Relaxed structures from a DFT study of an O vacancy near the interface of orthorhombic HfO2(100) on amorphous SiO2

They can include metastable forms and reference structures, such as a clean host or a free molecule. Learned potentials proposed many of the starting structures, and made any amorphous part.

A periodic cell (Hf50O173Si37, charge -1, net moment 1 μB), relaxed in r2SCAN:
260
Lattice="11.2608 0 0 0.0512 11.2991 0 0 0 25.829" pbc="T T T"
O 9.631 7.988 0.022
O 11.164 10.234 0.037
O 6.688 1.079 0.134
O 2.851 6.034 0.129
O 9.255 1.871 0.221
O 4.905 7.664 0.204
O 0.331 6.773 0.319
O 7.218 8.841 0.271
O 4.842 4.142 0.422
O 2.456 10.948 0.366
Hf 2.411 1.855 0.92
Hf 9.067 4.109 0.931
Hf 1.078 4.968 0.967
Hf 3.536 9.325 1.119
Hf 11.253 8.583 1.19
Hf 4.603 5.891 1.258
Hf 6.811 10.697 1.256
Hf 10.417 0.617 1.425
Hf 5.871 2.788 1.35
Hf 8.19 7.378 1.411
O 8.76 10.693 1.737
O 4.225 1.576 1.764
O 10.859 3.664 1.818
O 6.542 6.173 1.859
O 1.851 8.413 1.898
O 0.96 1.077 2.439
O 7.682 3.302 2.398
O 2.018 3.385 2.415
O 5.336 10.032 2.401
O 3.222 5.549 2.636
O 8.858 5.577 2.56
O 4.155 7.867 2.647
O 9.905 7.886 2.557
O 6.47 1.005 2.711
O 10.998 10.189 2.672
O 0.727 6.081 2.937
O 5.305 3.953 3.038
O 7.496 8.602 3.005
O 3.029 10.643 2.998
O 9.77 1.607 3.1
Hf 4.614 0.492 3.604
Hf 0.277 2.82 3.6
Hf 7.04 5.074 3.635
Hf 2.428 7.277 3.619
Hf 9.259 9.636 3.723
Hf 7.929 1.79 4.015
Hf 3.43 4.037 4
Hf 10.272 6.257 4.016
Hf 5.648 8.531 3.969
Hf 1.273 10.819 3.976
O 3.483 1.935 4.433
O 10.304 4.193 4.5
O 5.808 6.465 4.468
O 1.258 8.724 4.497
O 8.075 11.03 4.512
O 0.518 1.264 5.012
O 7.285 3.534 5.039
O 5.054 10.288 5.006
O 2.749 5.778 5.097
O 9.542 8.052 5.053
O 1.676 3.514 5.185
O 8.447 5.781 5.196
O 3.937 8.017 5.247
O 6.159 1.262 5.279
O 10.694 10.313 5.255
O 4.658 4.212 5.702
O 0.183 6.478 5.718
O 6.932 8.754 5.687
O 2.468 11.008 5.709
O 9.138 1.982 5.752
Hf 2.31 1.773 6.263
Hf 9.089 4.042 6.287
Hf 4.57 6.285 6.273
Hf 0.09 8.569 6.27
Hf 6.841 10.827 6.269
Hf 10.345 0.604 6.62
Hf 5.846 2.837 6.646
Hf 1.373 5.078 6.645
Hf 8.104 7.365 6.601
Hf 3.644 9.605 6.612
O 4.138 1.657 7.143
O 10.92 3.907 7.148
O 6.414 6.165 7.098
O 1.923 8.475 7.134
O 8.665 10.73 7.149
O 0.87 1.086 7.59
O 9.89 7.885 7.64
O 5.414 10.154 7.619
O 7.637 3.376 7.685
O 3.158 5.604 7.668
O 8.761 5.624 7.822
O 4.282 7.895 7.847
O 11.024 10.133 7.821
O 6.539 1.108 7.917
O 2.024 3.33 7.856
O 0.785 6.181 8.345
O 7.521 8.48 8.342
O 9.771 1.674 8.417
O 5.251 3.886 8.367
O 3.09 10.704 8.385
Hf 4.763 0.592 8.923
Hf 0.245 2.837 8.944
Hf 6.933 5.131 8.895
Hf 2.532 7.33 8.883
Hf 9.211 9.659 8.871
Hf 10.202 6.331 9.194
Hf 1.25 10.711 9.168
Hf 7.946 1.867 9.322
Hf 5.698 8.608 9.286
Hf 3.405 3.968 9.359
O 5.704 6.514 9.675
O 1.223 8.654 9.667
O 10.258 4.261 9.762
O 3.516 1.863 9.921
O 8.236 11.156 9.922
O 0.611 1.135 10.105
O 2.763 5.772 10.238
O 9.579 8.096 10.24
O 5.188 10.382 10.196
O 7.353 3.642 10.364
O 8.387 5.914 10.394
O 10.676 10.276 10.362
O 1.622 3.456 10.518
O 3.895 8.1 10.541
O 6.187 1.394 10.563
O 4.768 4.178 10.922
O 11.227 6.465 11.044
O 6.967 8.852 10.97
O 9.164 2.155 11.159
O 2.248 10.688 11.182
Hf 4.467 6.243 11.423
Hf 0.123 8.546 11.413
Hf 2.164 1.554 11.461
Hf 9.083 4.241 11.475
Hf 6.715 10.873 11.631
Hf 10.011 0.372 11.682
Hf 8.205 7.485 11.85
Hf 6.013 2.99 12.064
Hf 1.328 5.509 12.236
O 6.382 6.243 12.157
O 1.81 7.816 12.267
Hf 3.318 9.276 12.33
O 10.89 4.113 12.501
O 8.476 10.958 12.529
O 0.309 1.516 12.611
O 3.258 5.253 12.737
O 3.486 1.131 12.862
O 9.883 8.121 12.894
O 11.029 10.236 12.943
O 8.808 5.773 12.987
O 5.041 10.344 13.007
O 6.126 1.168 13.071
O 1.885 3.408 13.185
O 7.602 3.72 13.21
O 4.573 7.583 13.174
Si 0.319 2.936 13.367
O 4.77 3.421 13.523
O 7.23 8.174 13.545
Si 6.074 7.085 13.578
Si 4.739 0.544 13.692
Si 10.33 9.223 14.019
Si 3.341 3.954 14.059
O 2.628 9.732 14.134
Si 7.886 5.078 14.152
O 1.038 5.847 14.191
O 6.522 5.886 14.619
O 10.84 2.807 14.757
O 0.299 8.668 14.906
O 9.167 9.563 15.095
O 2.909 2.748 15.231
O 3.398 5.17 15.158
O 4.613 0.781 15.302
Si 1.845 8.978 15.313
Si 2.081 6.045 15.431
O 8.779 4.986 15.506
O 2.537 7.572 15.664
O 0.362 0.602 16.003
Si 10.904 2.037 16.17
Si 4.011 2.065 16.159
O 5.14 3.219 16.413
O 9.41 1.665 16.64
O 9.496 7.379 16.577
Si 9.19 8.984 16.625
O 1.748 9.825 16.707
O 1.464 5.503 16.832
Si 9.489 5.748 16.781
Si 0.493 10.734 17.141
O 0.32 3.091 17.176
O 10.386 9.844 17.345
O 7.484 3.142 17.4
O 7.753 9.208 17.401
Si 0.226 4.698 17.463
O 3.511 1.649 17.684
Si 5.994 3.653 17.693
Si 8.56 2.094 17.949
O 6.088 5.232 18.072
O 8.69 5.468 18.163
O 0.694 0.252 18.522
O 7.796 0.776 18.539
Si 7.025 8.901 18.84
O 5.423 2.856 18.979
Si 7.34 5.802 18.958
O 0.355 4.721 19.092
O 5.405 9.034 19.09
Si 4.089 1.967 19.181
O 7.325 7.376 19.208
O 1.225 7.103 19.651
Si 8.24 0.065 19.925
O 9.821 0.001 20.031
O 4.51 0.613 19.954
O 7.689 9.875 19.951
Si 0.182 11.105 19.968
O 0.526 9.553 20.087
Si 1.016 5.608 20.241
O 3.167 2.745 20.292
O 7.384 5.086 20.397
O 3.042 8.855 20.411
Si 4.654 8.864 20.538
Si 1.5 8.395 20.576
O 2.463 5.143 20.775
O 4.946 4.483 21.133
O 0.742 0.66 21.172
O 7.76 0.969 21.152
Si 3.433 3.994 21.324
O 5.148 7.527 21.306
Si 4.545 0.28 21.548
Si 6.452 4.686 21.646
O 0.085 5.667 21.572
O 5.07 10.045 21.57
O 1.009 8.057 22.091
O 3.107 0.445 22.205
O 7.08 3.336 22.246
O 5.537 1.22 22.413
Si 7.064 1.74 22.356
Si 1.572 0.746 22.534
O 6.408 5.832 22.794
Si 0.4 6.705 22.781
Si 5.4 7.1 22.85
O 3.266 3.757 22.933
O 1.327 2.205 23.175
O 4.018 6.772 23.598
O 1.186 10.929 23.637
O 7.931 1.421 23.696
O 10.314 6.803 23.664
O 6.125 8.285 23.71
O 1.567 6.264 23.796
Si 2.49 2.912 24.092
Si 2.763 7 24.631
O 3.317 1.793 24.894
Si 7.866 1.92 25.212
Si 10.131 6.443 25.25
O 2.59 8.518 25.159
Si 5.842 8.705 25.229
Si 1.14 11.082 25.229
O 1.873 3.61 25.476
O 10.629 4.793 25.494
O 7.401 3.423 25.595
O 5.178 10.127 25.627
O 0.586 1.252 25.754
O 8.586 5.89 25.792

A periodic cell (Hf50O173Si37, charge -1, net moment 1 μB), relaxed in r2SCAN:
260
Lattice="11.2608 0 0 0.0512 11.2991 0 0 0 25.829" pbc="T T T"
O 9.656 7.999 0.042
O 11.198 10.234 0.026
O 6.698 1.112 0.136
O 2.902 6.042 0.114
O 4.974 7.65 0.225
O 9.266 1.914 0.255
O 0.371 6.794 0.321
O 7.263 8.868 0.301
O 4.845 4.149 0.427
O 2.475 10.947 0.388
Hf 2.417 1.866 0.927
Hf 9.083 4.137 0.961
Hf 1.119 4.981 0.954
Hf 3.573 9.321 1.096
Hf 11.263 8.599 1.208
Hf 4.622 5.889 1.288
Hf 6.814 10.724 1.253
Hf 10.427 0.634 1.426
Hf 5.879 2.811 1.367
Hf 8.205 7.394 1.432
O 8.764 10.723 1.744
O 4.228 1.6 1.775
O 10.882 3.696 1.827
O 6.563 6.183 1.877
O 1.877 8.433 1.873
O 0.958 1.102 2.44
O 7.68 3.331 2.424
O 2.026 3.403 2.412
O 5.332 10.058 2.391
O 3.193 5.574 2.632
O 8.869 5.596 2.58
O 4.164 7.881 2.649
O 9.906 7.913 2.574
O 6.468 1.03 2.717
O 11 10.211 2.671
O 0.721 6.121 2.945
O 5.289 4.005 3.037
O 7.492 8.621 3.021
O 3.027 10.672 3.026
O 9.769 1.632 3.102
Hf 4.602 0.52 3.611
Hf 0.268 2.849 3.607
Hf 2.423 7.309 3.616
Hf 7.038 5.104 3.654
Hf 9.251 9.667 3.729
Hf 7.923 1.815 4.024
Hf 3.415 4.067 4.01
Hf 10.272 6.284 4.029
Hf 5.641 8.56 3.975
Hf 1.268 10.847 3.982
O 3.472 1.967 4.444
O 10.292 4.217 4.512
O 5.795 6.494 4.482
O 1.241 8.748 4.493
O 8.06 11.056 4.519
O 0.503 1.292 5.016
O 5.04 10.317 5.01
O 7.263 3.559 5.054
O 2.733 5.81 5.105
O 9.524 8.081 5.06
O 1.662 3.545 5.197
O 8.43 5.808 5.205
O 6.139 1.294 5.287
O 3.921 8.05 5.252
O 10.678 10.343 5.253
O 4.637 4.244 5.717
O 0.167 6.507 5.734
O 6.908 8.784 5.697
O 2.446 11.039 5.725
O 9.118 2.013 5.759
Hf 2.283 1.801 6.274
Hf 9.059 4.072 6.299
Hf 4.541 6.32 6.282
Hf 0.069 8.602 6.273
Hf 6.81 10.856 6.28
Hf 10.317 0.628 6.624
Hf 8.074 7.394 6.606
Hf 3.623 9.635 6.623
Hf 5.82 2.863 6.657
Hf 1.351 5.109 6.662
O 6.377 6.197 7.115
O 1.903 8.496 7.137
O 8.637 10.755 7.149
O 4.105 1.699 7.159
O 10.891 3.945 7.157
O 0.833 1.122 7.596
O 9.86 7.919 7.636
O 5.382 10.188 7.627
O 7.6 3.412 7.706
O 3.135 5.63 7.692
O 8.725 5.654 7.819
O 11.002 10.163 7.812
O 6.501 1.136 7.922
O 1.981 3.36 7.883
O 4.247 7.928 7.865
O 9.728 1.71 8.422
O 5.214 3.906 8.399
O 0.758 6.217 8.353
O 7.481 8.497 8.351
O 3.055 10.739 8.392
Hf 4.725 0.629 8.942
Hf 0.186 2.862 8.946
Hf 6.887 5.18 8.915
Hf 2.497 7.376 8.901
Hf 9.178 9.684 8.868
Hf 10.158 6.37 9.184
Hf 1.216 10.754 9.175
Hf 7.881 1.913 9.339
Hf 5.657 8.622 9.316
Hf 3.382 4.002 9.357
O 5.633 6.524 9.711
O 1.198 8.704 9.666
O 10.213 4.295 9.771
O 3.454 1.907 9.936
O 8.207 11.195 9.92
O 0.587 1.183 10.117
O 9.533 8.118 10.225
O 5.15 10.411 10.199
O 2.698 5.806 10.273
O 10.643 10.301 10.33
O 7.259 3.69 10.402
O 8.34 5.946 10.381
O 6.123 1.435 10.566
O 1.556 3.53 10.562
O 3.869 8.126 10.591
O 4.645 4.212 10.982
O 11.209 6.499 11.007
O 6.934 8.895 10.973
O 9.092 2.184 11.131
O 2.239 10.758 11.201
Hf 0.088 8.574 11.427
Hf 2.151 1.551 11.505
Hf 9.003 4.259 11.471
Hf 4.368 6.271 11.516
Hf 9.951 0.401 11.626
Hf 6.673 10.922 11.625
Hf 8.156 7.516 11.84
Hf 1.251 5.3 11.985
Hf 5.906 3.078 12.154
O 6.313 6.258 12.18
O 1.781 8.005 12.259
Hf 3.27 9.323 12.392
O 10.792 3.975 12.468
O 8.434 11 12.518
O 0.253 1.46 12.624
O 3.494 1.134 12.909
O 3.088 5.343 12.857
O 9.791 8.206 12.872
O 10.983 10.287 12.872
O 8.769 5.798 12.962
O 5.071 10.366 13.031
O 6.097 1.249 13.08
O 1.86 3.302 13.156
O 7.546 3.757 13.239
O 4.537 7.6 13.245
Si 0.281 2.876 13.367
O 7.199 8.204 13.543
O 4.673 3.639 13.6
Si 6.051 7.114 13.604
Si 4.763 0.546 13.726
O 0.608 5.942 13.763
Si 10.208 9.358 13.962
Si 3.146 3.975 14.153
Si 7.879 5.114 14.159
O 2.634 9.657 14.261
O 6.529 5.929 14.65
O 11.069 2.818 14.862
O 0.141 8.812 14.891
O 9.045 9.801 15.003
Si 1.246 6.032 15.231
O 4.744 0.733 15.34
O 3.08 2.671 15.26
O 2.426 4.927 15.294
Si 1.706 8.905 15.338
O 8.826 4.994 15.471
O 2.086 7.37 15.604
O 0.397 0.377 15.912
Si 11.106 1.868 16.157
Si 4.213 2.055 16.182
O 11.242 5.849 16.309
O 9.173 7.519 16.271
O 5.423 3.148 16.424
Si 9.628 5.98 16.514
Si 8.992 9.114 16.484
O 9.563 1.648 16.576
O 1.646 9.633 16.809
Si 0.387 10.585 17.137
O 0.65 2.669 17.318
O 7.585 9.357 17.298
O 10.235 9.778 17.307
O 3.701 1.673 17.706
O 7.765 3.093 17.662
Si 6.261 3.614 17.721
Si 9.006 2.151 18.02
O 6.417 5.222 17.95
O 9.072 5.649 18.036
Si 10.899 3.542 18.284
O 0.459 0.163 18.509
O 8.431 0.813 18.729
Si 7.651 5.853 18.825
Si 7.002 8.917 18.764
O 5.586 2.906 19.011
O 7.534 7.432 19.056
O 5.392 8.854 19.056
Si 4.271 1.986 19.197
O 0.484 4.064 19.567
O 1.073 6.73 19.634
O 0.952 9.387 19.804
O 4.67 0.596 19.92
O 7.554 9.951 19.878
Si 0.289 10.83 19.983
Si 8.545 11.204 20.046
O 3.353 2.741 20.322
O 7.59 5.146 20.295
O 10.006 10.627 20.344
Si 1.037 5.3 20.419
Si 1.547 8.062 20.444
O 3.147 8.236 20.394
Si 4.7 8.626 20.52
O 2.555 5.096 20.912
O 0.873 0.462 21.129
O 5.085 4.548 21.108
O 8.105 0.847 21.277
O 5.431 7.435 21.329
Si 3.608 3.978 21.369
Si 4.637 0.187 21.492
Si 6.637 4.682 21.53
O 4.915 9.9 21.496
O 0.13 5.461 21.751
O 0.9 7.959 21.937
O 7.189 3.246 22.009
O 3.236 0.492 22.189
O 5.743 1.022 22.333
Si 7.22 1.671 22.308
Si 1.681 0.704 22.497
O 6.615 5.734 22.781
Si 0.422 6.662 22.803
Si 5.589 6.997 22.877
O 3.45 3.69 22.97
O 1.425 2.189 23.095
O 4.172 6.699 23.599
O 1.293 10.927 23.641
O 7.993 1.508 23.726
O 10.354 6.819 23.694
O 1.664 6.343 23.767
O 6.264 8.203 23.754
Si 2.558 2.884 24.076
Si 2.893 6.998 24.604
O 3.333 1.757 24.915
O 2.737 8.523 25.116
Si 7.88 1.968 25.239
Si 5.907 8.685 25.24
Si 1.177 11.089 25.229
Si 10.16 6.459 25.274
O 1.905 3.614 25.439
O 10.654 4.812 25.509
O 7.407 3.464 25.631
O 5.229 10.114 25.601
O 0.602 1.256 25.742
O 8.611 5.908 25.812

A periodic cell (Hf50O173Si37), relaxed in r2SCAN:
260
Lattice="11.2608 0 0 0.0512 11.2991 0 0 0 25.829" pbc="T T T"
O 9.635 7.99 0.023
O 11.177 10.234 0.031
O 6.702 1.07 0.119
O 2.852 6.037 0.139
O 9.268 1.864 0.209
O 4.904 7.662 0.196
O 0.333 6.774 0.322
O 7.218 8.84 0.263
O 4.851 4.143 0.419
O 2.469 10.956 0.374
Hf 2.418 1.859 0.922
Hf 9.072 4.109 0.931
Hf 1.078 4.972 0.978
Hf 3.541 9.331 1.135
Hf 11.261 8.586 1.189
Hf 5.879 2.787 1.347
Hf 4.609 5.891 1.26
Hf 6.82 10.695 1.258
Hf 10.427 0.617 1.425
Hf 8.194 7.38 1.413
O 8.77 10.691 1.736
O 4.234 1.575 1.76
O 10.863 3.663 1.82
O 6.546 6.178 1.864
O 1.856 8.413 1.906
O 0.97 1.077 2.439
O 7.689 3.3 2.393
O 2.024 3.385 2.42
O 5.343 10.032 2.405
O 3.232 5.548 2.643
O 8.863 5.577 2.561
O 9.913 7.886 2.558
O 6.479 1.004 2.707
O 4.162 7.867 2.651
O 11.007 10.19 2.672
O 0.734 6.078 2.94
O 5.313 3.948 3.037
O 7.502 8.607 3.004
O 3.038 10.641 3.001
O 9.778 1.606 3.1
Hf 4.624 0.491 3.605
Hf 0.284 2.818 3.602
Hf 7.045 5.072 3.635
Hf 2.436 7.275 3.622
Hf 9.267 9.635 3.723
Hf 7.938 1.788 4.014
Hf 3.438 4.034 4.003
Hf 10.277 6.257 4.018
Hf 5.655 8.53 3.971
Hf 1.28 10.818 3.978
O 3.491 1.931 4.436
O 10.312 4.192 4.503
O 5.816 6.464 4.473
O 1.267 8.723 4.503
O 8.083 11.028 4.515
O 0.526 1.262 5.015
O 7.294 3.53 5.039
O 5.061 10.287 5.009
O 2.757 5.775 5.104
O 9.549 8.051 5.055
O 1.685 3.511 5.193
O 8.454 5.779 5.199
O 6.166 1.26 5.282
O 3.945 8.015 5.252
O 10.701 10.311 5.258
O 4.668 4.21 5.705
O 0.19 6.476 5.723
O 6.94 8.754 5.691
O 2.474 11.006 5.715
O 9.147 1.979 5.755
Hf 2.317 1.768 6.266
Hf 9.098 4.038 6.284
Hf 4.578 6.282 6.273
Hf 0.099 8.567 6.27
Hf 6.85 10.824 6.27
Hf 10.354 0.6 6.62
Hf 5.854 2.833 6.645
Hf 1.38 5.076 6.647
Hf 8.111 7.363 6.599
Hf 3.651 9.603 6.613
O 6.421 6.165 7.105
O 1.932 8.47 7.139
O 4.143 1.659 7.152
O 10.928 3.903 7.153
O 8.671 10.732 7.158
O 0.876 1.086 7.597
O 9.896 7.884 7.643
O 5.418 10.154 7.622
O 7.644 3.373 7.687
O 3.167 5.599 7.677
O 8.768 5.621 7.823
O 11.034 10.131 7.825
O 6.545 1.104 7.925
O 2.031 3.327 7.872
O 4.29 7.894 7.854
O 7.529 8.481 8.349
O 9.782 1.672 8.426
O 5.259 3.885 8.371
O 0.793 6.18 8.351
O 3.095 10.703 8.394
Hf 4.765 0.59 8.925
Hf 0.25 2.834 8.944
Hf 6.941 5.13 8.891
Hf 2.537 7.332 8.88
Hf 9.223 9.655 8.872
Hf 10.205 6.332 9.188
Hf 1.255 10.711 9.174
Hf 7.954 1.862 9.318
Hf 5.705 8.608 9.283
Hf 3.418 3.968 9.355
O 5.713 6.512 9.683
O 1.232 8.653 9.673
O 10.267 4.258 9.765
O 3.519 1.866 9.94
O 8.254 11.154 9.943
O 0.628 1.141 10.119
O 2.769 5.772 10.249
O 9.588 8.09 10.243
O 5.203 10.382 10.199
O 7.365 3.638 10.365
O 8.394 5.91 10.396
O 10.689 10.269 10.369
O 1.624 3.485 10.547
O 6.196 1.391 10.569
O 3.909 8.099 10.552
O 4.787 4.173 10.922
O 11.232 6.454 11.044
O 6.973 8.846 10.981
O 9.168 2.15 11.166
O 2.256 10.684 11.199
Hf 4.487 6.243 11.421
Hf 0.136 8.531 11.419
Hf 2.176 1.545 11.475
Hf 9.096 4.235 11.467
Hf 6.728 10.864 11.631
Hf 10.008 0.363 11.68
Hf 8.21 7.479 11.846
Hf 6.032 2.983 12.046
Hf 1.353 5.436 12.146
O 6.398 6.229 12.169
O 1.823 7.812 12.259
Hf 3.321 9.258 12.334
O 10.898 4.087 12.499
O 0.3 1.494 12.64
O 8.484 10.953 12.552
O 3.277 5.22 12.721
O 3.479 1.099 12.896
O 9.875 8.126 12.898
O 8.826 5.765 12.992
O 11.039 10.235 12.956
O 5.054 10.329 13.024
O 6.14 1.16 13.074
O 1.915 3.359 13.159
O 7.614 3.706 13.226
O 4.581 7.562 13.182
Si 0.345 2.926 13.359
O 4.79 3.391 13.524
Si 6.083 7.077 13.585
O 7.24 8.163 13.56
Si 4.756 0.532 13.692
Si 3.365 3.956 14.021
Si 10.318 9.229 14.016
Si 7.891 5.076 14.142
O 1.049 5.779 14.129
O 2.649 9.631 14.174
O 6.531 5.877 14.63
O 10.927 2.848 14.796
O 0.263 8.654 14.927
O 3.423 5.166 15.133
O 9.165 9.597 15.109
O 2.915 2.758 15.231
O 4.659 0.794 15.314
Si 1.82 8.901 15.33
Si 2.043 5.946 15.401
O 8.77 4.975 15.518
O 2.41 7.472 15.767
O 0.338 0.605 16.073
Si 10.845 2.008 16.144
Si 4.021 2.076 16.139
O 9.265 1.518 16.362
O 5.18 3.224 16.395
O 9.448 7.399 16.593
Si 9.186 9.006 16.63
O 1.433 5.221 16.736
O 1.753 9.794 16.704
Si 9.462 5.771 16.78
Si 0.524 10.7 17.175
O 11.162 3.026 17.337
Si 8.179 1.812 17.426
O 7.494 3.193 17.394
O 7.755 9.273 17.421
O 10.385 9.856 17.371
Si 0.136 4.665 17.485
O 3.533 1.682 17.674
Si 5.947 3.729 17.691
O 6.093 5.286 18.068
O 8.671 5.465 18.168
O 7.742 0.774 18.492
O 0.794 0.193 18.555
Si 7.024 8.937 18.855
O 5.444 2.885 18.961
Si 7.346 5.844 18.98
O 0.35 4.732 19.097
O 5.408 9.067 19.103
Si 4.094 1.998 19.176
O 7.352 7.418 19.22
O 1.187 7.131 19.645
Si 8.253 0.107 19.93
O 9.829 0.153 19.867
O 4.55 0.654 19.941
O 7.704 9.929 19.959
Si 0.183 11.121 19.979
Si 1.008 5.633 20.242
O 0.416 9.555 20.165
O 3.167 2.782 20.264
O 7.369 5.108 20.401
O 2.993 8.905 20.37
Si 4.607 8.889 20.533
Si 1.459 8.415 20.588
O 2.465 5.175 20.755
O 7.772 1.078 21.087
O 4.94 4.498 21.12
O 0.682 0.674 21.205
Si 3.422 4.022 21.321
O 5.093 7.55 21.298
Si 4.538 0.311 21.538
O 0.084 5.672 21.574
O 5.026 10.067 21.563
Si 6.435 4.718 21.659
O 3.088 0.519 22.148
O 1.028 8.046 22.107
O 7.067 3.371 22.261
O 5.56 1.219 22.399
Si 7.069 1.777 22.356
Si 1.559 0.776 22.546
O 6.388 5.876 22.783
Si 0.401 6.699 22.797
Si 5.367 7.134 22.849
O 3.252 3.768 22.92
O 1.306 2.233 23.179
O 3.996 6.784 23.596
O 1.221 10.938 23.639
O 7.948 1.431 23.674
O 10.311 6.803 23.667
O 6.095 8.322 23.697
O 1.563 6.252 23.81
Si 2.482 2.929 24.096
Si 2.751 7.006 24.647
O 3.311 1.797 24.876
Si 7.879 1.915 25.205
O 2.576 8.524 25.167
Si 5.836 8.713 25.231
Si 1.158 11.082 25.235
Si 10.131 6.444 25.256
O 1.879 3.619 25.482
O 10.632 4.795 25.496
O 7.411 3.417 25.585
O 5.174 10.132 25.638
O 0.597 1.252 25.752
O 8.587 5.89 25.794
